Computed values

1. La3SnO6 (space group R-3): DFT (r2SCAN) mean Bader charge (La) 2.12 e, mean Bader charge (Sn) 1.93 e, mean Bader charge (O) -1.38 e
2. Li2AgSbSe4 (space group I-4): r²SCAN+rVV10 mean Bader charge (Li) 0.88 e, mean Bader charge (Ag) 0.32 e, mean Bader charge (Sb) 1.24 e, mean Bader charge (Se) -0.83 e
3. V2O3F3 (space group Cm): r²SCAN+U+rVV10 formation energy -2.6 eV/atom
4. Si (space group Imma): DFT (r2SCAN) electron mass (along a) 0.27 m_e, electron mass (along b) 0.35 m_e, electron mass (along c) 0.36 m_e; vs lab value: Si (phase not stated): electron mass = 0.19 m_e (lowest value of the anisotropic mass), electron mass = 0.19 m_e (smallest effective mass)